Computed values

Compound & Space group & Case & Theory & Aluminum-27 nuclear quadrupole coupling eQV_zz/h [MHz] & Asymmetry parameter of the electric-field-gradient (EFG) tensor & N↑ − N↓ in the atom's Voronoi cell [electrons] & net s-electron spin within the atom's projector augmented-wave sphere [electrons] & p-projected spin magnetization within the atom's PAW sphere [electrons] & d-projected spin magnetization within the atom's PAW sphere [electrons] \\
\hline
wurtzite AlN & P6$_3$mc & scandium-calcium pair (Sc$_{\mathrm{Al}}$–Ca$_{\mathrm{Al}}$), charge 0, spin 1/2, about C1 symmetry, nucleus: Al with 4 N at 1.86 to 1.90 Å, 1.9 Å from the atom with the most spin & HSE06 hybrid DFT & 6.42 & 0.68 & -0.004 & -0.003 & -0.006 & 0.003 \\
alpha-Al$_2$O$_3$ & R$\bar{3}$c & calcium at the aluminum position (Ca$_{\mathrm{Al}}$), charge 0, spin 1/2, about C1 symmetry, nucleus: Al with 6 O at 1.85 to 1.97 Å, 2.85 Å from the atom with the most spin & HSE06 hybrid DFT & 1.14 & 0.73 & -0.004 & -0.001 & -0.002 & -0.001 \\